| compound | case | functional | remark | s-orbital spin population in the atom's PAW sphere [electrons] |
|---|---|---|---|---|
| InGaZnO4 in a low-density amorphous state at 5.53 g/cm³ | H atom (neighbours Ga at 1.68 Å (which has 3 O), In at 1.92 Å (4 O); nearest O at 2.67 and 2.71 Å) at an O vacancy with one H 3.2 Å away (charge 0; as H on metal; the missing O was bonded to 3 In and 1 Ga; the metals nearest to the vacant site are In at 1.9 Å, Zn at 2.1 Å, In at 2.3 Å, Ga at 3.0 Å and Ga at 3.5 Å) | HSE06 on r2SCAN geometries | a learned potential made the glass; this form is never the stable one in HSE06 | 0.002 |